Simulation summary

We ran HSE06 on a neutral native phosphorus interstitial in CsTaP2O8 in C2/m (48-atom cell) (remark: doubtful) and found that its theoretical widest gap near the Fermi level is 2.032 eV. We ran SevenNet-l3i5 (machine-learned potential) on Ni2CuAl3 in P4/mmm and found that its volume is 12.5 Å³/atom. When YScTa2O8 in P2 is calculated with GGA-PBEsol (remark: doubtful), the mean electron effective mass is 1.75 m_e. When the (010) surface of AuAsTe in P-1 (10.7 Å film) is calculated with GGA-PBEsol, the density of states within about 0.2 eV of the Fermi level is 0.325 states/eV per atom. When Cd4Sn2SeS7 in Pm is calculated with r²SCAN, the volume is 27.2 Å³/atom. We ran vdW-DF2 on the (11-20) surface of PdNi3 in R-3m (7.7 Å film) (remark: doubtful: it includes the strain energy of another functional's geometry) and found that its surface energy is 1.23 J/m2. When Sc substituting for Ru in B2 TiRu in Pm-3m (25% Sc) is calculated with BEEF-vdW, the density of states within about 0.4 eV of the Fermi level is 0.971 states/eV per atom. We ran SevenNet-0 (machine-learned potential) on the (110) surface of MnCoPtAl in F-43m (8.4 Å film) and found that its surface energy is 1.50 J/m2. When Mg substituting for Au in KAuSe2 in P4/mbm (12.5% Mg) is calculated with r²SCAN, the lattice constant a is 7.774 Å, the lattice constant c is 3.699 Å, the mean distance from the doped site to its 4 nearest neighbours is 2.595 Å and the change in volume per atom is 0.021 %. When Pb substituting for In (site 4 of 4) in AuAgIn in P3m1 (1 in 16) is calculated with r²SCAN (remark: doubtful), the substitution energy is 0.52 eV. We ran LDA on the (110) surface of MgHgSe2 in I-42d (10.6 Å film) and found that its ionization energy is 5.96 eV. We ran HSE06 on the (010) surface of In2AlNP2 in Imm2 (9.8 Å film) and found that its ionization energy is 4.90 eV.